Mg14FeZn (space group P-6m2) by r2SCAN => avg. Bader charge (Mg) 0.60 e, avg. Bader charge (Fe) -4.22 e, avg. Bader charge (Zn) -2.65 e
Cr2FePd8 (space group C2/m) by r2SCAN => avg. Bader charge (Cr) 0.93 e, avg. Bader charge (Fe) 0.84 e, avg. Bader charge (Pd) -0.34 e